First-principles data

non-crystalline Y2Si2O7, reaction Y-O + NH3 → Y-NH2 + H-O of one molecule with one Y-O bond, one typical site: 2.37 Å bond, attacked Y with 7 O neighbors, leaving O with 1 Si and 2 Y neighbors, angles to the bond 87° and 129° by transition-state theory on r2SCAN+rVV10 (remark: not checked against measurements; a learned potential made the glass; other bonds change too; rough, as the saddle's unstable mode wasn't resolved; the attacked bond doesn't fully break; no tunnelling or back reaction) => log10 of the prefactor in s⁻¹ (including the zero-point term, 25 °C) 13.5, log10 of the prefactor in s⁻¹ (including the zero-point term, 400 °C) 13.3, log10 of the prefactor in s⁻¹ (including the zero-point term, 900 °C) 13.3
amorphous SiCN:H with a hydrogen content of 21 at.% (simulation cell Si46N32C26H28), reaction Si-N + HCl → Si-Cl + H-N of one molecule with one Si-N bond, at one 1.71 Å bond picked for a low transition state and as typical, with the attacked Si bonded to 1 H and 3 N, and the leaving N to 1 H and 2 Si at angles of 92° and 131° to the bond by transition-state theory on r2SCAN+rVV10 (remark: not checked against measurements; the glass is a bond-switching model; the highest of 2 saddles; the attacked bond doesn't fully break; no tunnelling or back reaction) => log10 of the prefactor in s⁻¹ (including the zero-point term, 25 °C) 13.0, log10 of the prefactor in s⁻¹ (including the zero-point term, 400 °C) 12.7, log10 of the prefactor in s⁻¹ (including the zero-point term, 900 °C) 12.6